First-principles data

[r²SCAN] Sn4Si4C5Ge3 [Pm]: electronic density of states near the Fermi level (within about 0.4 eV) = 0.119 states/eV per atom